First-principles data

With r2SCAN+U, we obtain for BaTb2NiO5 (Immm) a V_zz(Ba) of -10.8 ×10²¹ V/m², a (V_xx − V_yy)/V_zz at the Ba site of 0.80, a magnitude of the Ba quadrupole coupling constant of 61.5 MHz, a maximum barium nuclear quadrupole resonance (NQR) frequency of 33.9 MHz, a V_zz(Ni) of -13.1 ×10²¹ V/m² and a (V_xx − V_yy)/V_zz at the Ni site of 0.04.
With r2SCAN+rVV10, we obtain for LaMg8Sb6 (R-3) a V_zz(La) of 3.19 ×10²¹ V/m², a (V_xx − V_yy)/V_zz at the La site of 0.00, a magnitude of the La quadrupole coupling constant of 15.9 MHz, a maximum lanthanum nuclear quadrupole resonance (NQR) frequency of 3.40 MHz, a V_zz(Sb) of -7.84 ×10²¹ V/m² and a (V_xx − V_yy)/V_zz at the Sb site of 0.17.
Calculations on Co2RhGa3 (P4/mmm) with r²SCAN yield a V_zz(Co) of -2.08 ×10²¹ V/m², a (V_xx − V_yy)/V_zz at the Co site of 0.00, a magnitude of the Co quadrupole coupling constant of 21.1 MHz, a maximum cobalt nuclear quadrupole resonance (NQR) frequency of 4.52 MHz, a V_zz(Rh) of 1.72 ×10²¹ V/m² and a (V_xx − V_yy)/V_zz at the Rh site of 0.00.
With r2SCAN+rVV10, we obtain for CsRbPo5 (Cm) a V_zz(Cs) of -3.38 ×10²¹ V/m², a (V_xx − V_yy)/V_zz at the Cs site of 0.23, a magnitude of the Cs quadrupole coupling constant of 0.281 MHz, a maximum cesium nuclear quadrupole resonance (NQR) frequency of 0.060 MHz, a V_zz(Rb) of -1.53 ×10²¹ V/m² and a (V_xx − V_yy)/V_zz at the Rb site of 0.28.
With r2SCAN+U, we obtain for BaMn(SeO4)2 (R-3) a V_zz(Ba) of 3.83 ×10²¹ V/m², a (V_xx − V_yy)/V_zz at the Ba site of 0.00, a magnitude of the Ba quadrupole coupling constant of 21.8 MHz, a maximum barium nuclear quadrupole resonance (NQR) frequency of 10.9 MHz, a V_zz(Mn) of -0.76 ×10²¹ V/m² and a (V_xx − V_yy)/V_zz at the Mn site of 0.00.
Calculations on Pt4AlSi3 (Pm) with r²SCAN yield a V_zz(Al) of -1.65 ×10²¹ V/m², a (V_xx − V_yy)/V_zz at the Al site of 0.82, a magnitude of the Al quadrupole coupling constant of 5.84 MHz and a maximum aluminum nuclear quadrupole resonance (NQR) frequency of 1.59 MHz.
Calculations on Ta2NbSe2S4 (Cm) with r2SCAN+rVV10 yield a V_zz(Ta) of -17.5 ×10²¹ V/m², a (V_xx − V_yy)/V_zz at the Ta site of 0.10, a magnitude of the Ta quadrupole coupling constant of 1342 MHz, a maximum tantalum nuclear quadrupole resonance (NQR) frequency of 287 MHz, a V_zz(Nb) of -7.34 ×10²¹ V/m² and a (V_xx − V_yy)/V_zz at the Nb site of 0.09.
With r2SCAN+rVV10, we obtain for BaAu2SnBi (P21/m) a V_zz(Bi) of -42.5 ×10²¹ V/m², a (V_xx − V_yy)/V_zz at the Bi site of 0.06, a magnitude of the Bi quadrupole coupling constant of 433 MHz and a maximum bismuth nuclear quadrupole resonance (NQR) frequency of 72.2 MHz.
Calculations on Ca7Sn3N2 (Cmmm) with r²SCAN yield a V_zz(N) of 0.99 ×10²¹ V/m², a (V_xx − V_yy)/V_zz at the N site of 0.66, a magnitude of the N quadrupole coupling constant of 0.490 MHz and a maximum nitrogen nuclear quadrupole resonance (NQR) frequency of 0.449 MHz.
Calculations on LaNiPdGa2 (P4/nmm) with r²SCAN yield a V_zz(La) of 2.76 ×10²¹ V/m², a (V_xx − V_yy)/V_zz at the La site of 0.00, a magnitude of the La quadrupole coupling constant of 13.8 MHz, a maximum lanthanum nuclear quadrupole resonance (NQR) frequency of 2.95 MHz, a V_zz(Ni) of -1.52 ×10²¹ V/m² and a (V_xx − V_yy)/V_zz at the Ni site of 0.00.
Calculations on Cs4CdCl6 (R-3c) with r2SCAN+rVV10 yield a V_zz(Cd) of -0.027 ×10²¹ V/m², a (V_xx − V_yy)/V_zz at the Cd site of 0.00, a V_zz(Cl) of 6.64 ×10²¹ V/m², a (V_xx − V_yy)/V_zz at the Cl site of 0.14, a magnitude of the Cl quadrupole coupling constant of 13.1 MHz and a maximum chlorine nuclear quadrupole resonance (NQR) frequency of 6.58 MHz.
With r²SCAN, we obtain for TiCrIr2B2 (P-62m) a V_zz(Ti) of 1.88 ×10²¹ V/m², a (V_xx − V_yy)/V_zz at the Ti site of 0.38, a magnitude of the Ti quadrupole coupling constant of 11.2 MHz, a maximum titanium nuclear quadrupole resonance (NQR) frequency of 2.37 MHz, a V_zz(Cr) of 2.03 ×10²¹ V/m² and a (V_xx − V_yy)/V_zz at the Cr site of 0.06.
Calculations on HfAgIn (Cmcm) with r²SCAN yield a V_zz(In) of 13.0 ×10²¹ V/m², a (V_xx − V_yy)/V_zz at the In site of 0.71, a magnitude of the In quadrupole coupling constant of 243 MHz and a maximum indium nuclear quadrupole resonance (NQR) frequency of 38.8 MHz.
With r2SCAN+U, we obtain for AlNbVO6 (P42nm) a V_zz(Al) of 0.41 ×10²¹ V/m², a (V_xx − V_yy)/V_zz at the Al site of 0.11, a magnitude of the Al quadrupole coupling constant of 1.46 MHz, a maximum aluminum nuclear quadrupole resonance (NQR) frequency of 0.436 MHz, a V_zz(Nb) of 5.62 ×10²¹ V/m² and a (V_xx − V_yy)/V_zz at the Nb site of 0.15.
Calculations on La4MgGa2 (R-3m) with r²SCAN yield a V_zz(Mg) of -0.25 ×10²¹ V/m², a (V_xx − V_yy)/V_zz at the Mg site of 0.00, a magnitude of the Mg quadrupole coupling constant of 1.20 MHz, a maximum magnesium nuclear quadrupole resonance (NQR) frequency of 0.359 MHz, a V_zz(Ga) of -0.91 ×10²¹ V/m² and a (V_xx − V_yy)/V_zz at the Ga site of 0.00.
Calculations on C6H16Cl2N2 (P21/c) with r2SCAN+rVV10 yield a V_zz(N) of 1.97 ×10²¹ V/m², a (V_xx − V_yy)/V_zz at the N site of 0.07, a magnitude of the N quadrupole coupling constant of 0.973 MHz, a maximum nitrogen nuclear quadrupole resonance (NQR) frequency of 0.745 MHz, a V_zz(Cl) of -1.86 ×10²¹ V/m² and a (V_xx − V_yy)/V_zz at the Cl site of 0.78.